| formula | space group | case | method | work function [eV] |
|---|---|---|---|---|
| ZnSn4 | Ccce | (001) surface, 9.8 Å film | PBEsol | 4.22 |